First-principles data

| Formula | Case | Functional | Remark | Result |
|---|---|---|---|---|
| crystalline InGaZnO₄ (R3m) containing 7.7×10²⁰ cm⁻³ of substitutional Al on 6.25% of the Zn positions | periodically doped crystal, Ga and Zn segregated by layer, neutral dopants, cell held at the pristine r2SCAN size and shape, no spin-orbit interaction | LAK on r2SCAN geometries | not checked against measurements | shift of the valence band edge on doping (aligned at the host's cores) -0.059 eV; spectral weight kept by the valence band edge 85 %; share of the valence band edge on Al 0.1 %; shift of the conduction band edge on doping (aligned at the host's cores) -0.021 eV; spectral weight kept by the conduction band edge 100 %; share of the conduction band edge on Al 0.4 % |
| crystalline germanium (Fd-3m) with 3.4×10²⁰ cm⁻³ of antimony impurities occupying 0.781% of the lattice sites | neutral dopants on a regular lattice, r2SCAN cell of the dopant-free crystal, SOC off, L valley used for the CBM | TASK on r2SCAN geometries | not checked against measurements | shift of the valence band edge on doping (aligned at the host's cores) -0.029 eV; spectral weight kept by the valence band edge 100 %; share of the valence band edge on Sb 1.0 %; shift of the conduction band edge on doping (aligned at the host's cores) -0.037 eV; spectral weight kept by the conduction band edge 99 %; share of the conduction band edge on Sb 1.6 % |
| heavily thallium-doped SiGe (F-43m, 1.5×10²¹ dopant atoms/cm³ on 6.25% of the silicon sites) | ordered alloy, neutral dopants in a periodic supercell, undoped r2SCAN lattice parameters, without SOC | TASK on r2SCAN geometries | not checked against measurements | shift of the valence band edge on doping (aligned at the host's cores) 0.350 eV; spectral weight kept by the valence band edge 82 %; share of the valence band edge on Tl 8.6 %; shift of the conduction band edge on doping (aligned at the host's cores) 0.107 eV; spectral weight kept by the conduction band edge 95 %; share of the conduction band edge on Tl 2.8 % |
| heavily aluminum-doped SiGe (F-43m, 1.5×10²¹ dopant atoms/cm³ on 6.25% of the germanium sites) | ordered alloy, neutral dopants in a periodic supercell, undoped r2SCAN lattice parameters, without SOC | HSE06 on r2SCAN geometries | not checked against measurements | shift of the valence band edge on doping (aligned at the host's cores) 0.162 eV; spectral weight kept by the valence band edge 96 %; share of the valence band edge on Al 3.4 %; shift of the conduction band edge on doping (aligned at the host's cores) 0.066 eV; spectral weight kept by the conduction band edge 98 %; share of the conduction band edge on Al 1.8 % |